At the hybrid DFT (HSE06) level, TbAgTe2 (P-421m, tetragonal) (remark: not the ground state) shows a total magnetic moment per atom of 1.5 μB/atom.
At the PBEsol+U level, CaCoF4 (I41/a, tetragonal) shows a total magnetic moment per atom of 0.5 μB/atom.
At the HISS level, the (001) surface of AgFeO2 (C2/c) (5.0 Å film) (remark: doubtful: the run may have ended in a false, metastable or unconverged electronic or spin state) shows a total magnetic moment per atom of 0.8 μB/atom.
According to HSE06+D3(BJ), TaNbWVS8 (Pmm2, orthorhombic) (remark: doubtful) has a total magnetic moment per atom of 0.2 μB/atom.
According to DFT-LDA, Y3UBi4 (Pm-3m, cubic) has a total magnetic moment per atom of 0.3 μB/atom.
At the hybrid DFT (HSE06) level, ScURe4 (P63mc) shows a total magnetic moment per atom of 0.3 μB/atom.
At the r²SCAN+rVV10 level, CoNiCu3 (I4mm, tetragonal) shows a total magnetic moment per atom of 0.5 μB/atom.
According to PBEsol+SOC, the (100) surface of Gd2Au2Sn (P4/mbm) (3.9 Å film) has a total magnetic moment per atom of 2.8 μB/atom.
At the DFT (r2SCAN) level, a film with its surfaces parallel to the (001) planes of ZrMnGe (about 14 Å thick (on the ordered crystal's own axes), with Hf for the outermost Zr) shows a total magnetic moment per atom of 0.8 μB/atom.
At the DFT (r2SCAN) level, the (0 0 1) Ni4Al surface (Imma, orthorhombic) (17.8 Å film) shows a total magnetic moment per atom of 0.3 μB/atom.
At the DFT (PBEsol) level, a film with its surfaces parallel to the (10-10) planes of Zr2NiZn3 (about 9 Å thick (on the ordered crystal's own axes), with Li for the outermost Zn) shows a total magnetic moment per atom of 0.2 μB/atom.
According to DFT (PBEsol), a film with its surfaces parallel to the (100) planes of Zr2PdNi2 (about 10 Å thick (on the ordered crystal's own axes), with Fe for the outermost Ni) has a total magnetic moment per atom of 0.2 μB/atom.
At the DFT (PBEsol) level, Fe2Co3Pt4 (C2/m, monoclinic) shows a total magnetic moment per atom of 1.4 μB/atom.
At the HISS level, Mn4GaGe (Cmcm) shows a total magnetic moment per atom of 2.7 μB/atom.
At the WC level, Ba3FeRuO8 (R3m, rhombohedral) shows a total magnetic moment per atom of 0.4 μB/atom.
According to PBEsol+SOC, the (100) surface of RbMnSe2 (I-4m2) (5.9 Å film) (remark: doubtful: the smearing may have much effect on the result) has a total magnetic moment per atom of 1.0 μB/atom.